At the r2SCAN+rVV10//rev-vdW-DF2 level, the surface reaction CCCHCHCHCC_ads → CCHCHCHCC_ads + C_ads over Rh(100) (remark: not checked against measurements) shows a reaction energy (each species adsorbed separately) of -0.55 eV.

According to RPBE//rev-vdW-DF2, the reaction OC(O)CFO* → CFC(O)O* + O* on Ir(100) (remark: not checked against measurements) has a reaction energy (each species adsorbed separately) of 0.12 eV.